a single Cu adatom on Si(100)-(2×1), with one H on each dimer atom / r²SCAN+rVV10 (remark: the adatom is metastable, as it's lower once it enters or rearranges the surface; may depend on the cell and k-mesh) / nearest-neighbour distance to Si at the preferred adsorption site 2.38 angstrom / height h at the preferred adsorption site, above the top atom of the clean surface -1.07 angstrom / net atomic charge from Bader analysis at the most stable site -0.10 e / absolute value of the Hirshfeld-projected spin moment on the adatom, most stable site 0.00 μB